{"compound": "B20 RuSi", "system": "neutral silicon-on-ruthenium antisite (Si_Ru), supercell size: 32 atoms, chemical potential limit: Si-rich", "method": "GGA-PBEsol", "formation energy [eV]": 0.56}